Computed values

With r2SCAN, we obtain for the (001) face of MgZnO₂ (I4₁/amd) (4.3 Å thick film) an E_surf of 0.94 J/m².
Calculations on a substitutional Ge impurity at the S site in orthorhombic SiS₂ (Ibam) (sublattice concentration 1/24) with r²SCAN+D3(BJ) yield a unit cell dimension a of 5.144 Å, a b-axis lattice constant of 10.22 Å, a unit-cell edge length c of 5.541 Å, a ⟨dNN⟩ (dopant site, 2-fold coordination) of 2.449 Å and a relative change in volume per atom of -0.021 %.
Calculations on the (001) surface of Ag2SO3 (P21/c) (14.1 Å film) with mTASK yield an ionization potential of 5.58 eV.
With PBEsol, we obtain for CrFePd₂Pt₄ (P4/mmm) a near-Fermi-level density of states (DOS, window half-width ≈ 0.4 eV) of 1.214 states/eV per atom, a spin polarization P close to the Fermi level of 12.28 %, a maximum local spin moment of 3.244 Bohr magnetons and a mixing energy relative to CrFePt₆ and CrFePd₆ in the P4/mmm structure of -11.87 meV per atom.
Calculations on HfPtZn (Cmcm) with r2SCAN yield a mean atomic volume of 17.0 Å³ per atom.
With HISS, we obtain for the (11-20) face of Sr₂YS₃ (P-3m1) (8.1 Å thick film) a near-Fermi-level density of states (DOS, window half-width ≈ 0.2 eV) of 0.345 states/eV per atom.
With PET-OMAD-S (machine-learned potential), we obtain for Ga3Al2N2As3 (R3m) a mean atomic volume of 17.6 Å³ per atom.
With vdW-DF, we obtain for a neutral vacancy on the Mg sublattice (site 2 of 2) in Mg₃Zn₄O₇ (C2) (28-atom simulation cell) a cell spin magnetic moment of 2 Bohr magnetons and a maximum local spin moment of 0.396 Bohr magnetons.
With PBEsol, we obtain for MgZnGaPN₄ (Pc) an average ε∞ of 5.092 and a directionally averaged long-wavelength refractive index of 2.257.
Calculations on the (010) surface of Gd2B3C2 (Cmmm) (13.6 Å film) with r2SCAN yield an E_surf of 2.99 J/m².
Calculations on the (100) surface of Ag8Ge (I4/mmm) (12.9 Å film) with HSE06 yield a near-Fermi-level density of states (DOS, window half-width ≈ 0.2 eV) of 0.243 states/eV per atom.
Calculations on NiAs-type BaO (P6₃/mmc) with HISS yield a theoretical maximum gap around the Fermi energy of 4.445 eV and a theoretical energy of the lowest unoccupied state relative to the highest occupied state of 4.445 eV. When BaO (rocksalt, Fm-3m) is measured, the band gap is 4.0 eV.
With EAM (force field), we obtain for ZrTiPt10 (C2/m) a VRH shear modulus G of 33.68 GPa, a Young's modulus (Voigt–Reuss–Hill average) of 95.76 GPa, a largest normal-mode wavenumber at the simulation cell's Brillouin-zone center of 229.9 1/cm, a mixing energy relative to TiPt₅ and ZrPt₅ in the Cmmm structure of -1.318 meV per atom, a Poisson's ratio (Voigt–Reuss–Hill average) of 0.422 and a longitudinal sound velocity vl (polycrystalline) of 3.698 km s⁻¹.
With PBEsol+D3(BJ), we obtain for Cl substituting for S in Cs2SeS2 (Cmc21) (1 in 12) a cell spin magnetic moment of 1 Bohr magnetons and a maximum local spin moment of 0.392 Bohr magnetons.
Calculations on a substitutional Au impurity at the Zn site (site 1 of 4) in Hg₂Zn₄SeTe₅ (P3m1) (sublattice concentration 1/12) with r2SCAN yield a substitution energy E_sub of 1.48 eV.
With HSE06, we obtain for neutral interstitial Ga in Ga₄AlP₄As (I-4m2) (50-atom simulation cell) a theoretical maximum gap around the Fermi energy of 1.512 eV and a theoretical energy of the lowest unoccupied state relative to the highest occupied state of 0.000 eV.